Simulation summary

| formula | space group | system | functional | remark | result |
|---|---|---|---|---|---|
| Mo3In | P4/mmm, No. 123 | - | optB88-vdW | - | computed electronic band gap 0.0 eV |
| Cs3SO4F | P-43m, No. 215 | - | HSE | without LO-TO splitting | highest optical phonon frequency at Γ 1090 cm^-1 |
| CaNiSn | P4/nmm | - | PET-OMat-S (machine-learned potential) | - | volume 23 Å³/atom |
| ZrTaPt | P4/nmm, No. 129 | - | AM05 | - | formation energy per atom -0.5 eV atom⁻¹ |
| MnAg2AuS4 | I-42m, No. 121 | under biaxial strain of +0.5% in the (001) plane | GGA-PBEsol | - | wavenumber of the lowest-lying optical phonon at the Brillouin zone centre (negative if imaginary) -43.78 cm^-1 |
| Zn2SiO4 | I-42m, No. 121 | ε_[001] = +0.5%, uniaxial | GGA-PBEsol | - | strain energy 0.030 meV per atom; applied uniaxial stress (σ > 0 for tension) 0.237 GPa |
| ZnPtNi2N | P4/mmm | - | GGA-PBEsol | - | D_calc 11.66 g/cm3; avg. NN distance rNN 2.040 Å; lattice parameter a 3.695 Å; c-axis lattice parameter 4.086 Å; mean distance d_avg of the 2 nearest atoms from the Zn site 2.043 Å |
| Nb4VCrC2N4 | Cm, No. 8 | - | r²SCAN | - | density of electronic states g(E) within roughly 0.4 eV on either side of the Fermi level 0.372 states/eV per atom |
| Be2Cd3SSe4 | Imm2, No. 44 | - | WC | - | me* 0.13 m_0 |
| Ca3Mg2Cu2As4 | P-3m1, No. 164 | - | HSE | - | computed lowest direct bandgap 1.413 eV; hole effective mass mh* harmonically averaged over directions 0.172 m_0 |
| epsilon-Cu3Sn | Pmmn, No. 59 | under biaxial strain of -3.6% in the (010) plane | HSE | doubtful | strain energy 15.63 meV per atom |
| Zr4FePd | P4/mmm, No. 123 | - | GGA-PBEsol | - | transverse elastic wave velocity in the polycrystal 2.261 km/s; Debye temperature from elastic wave velocities 286.9 K |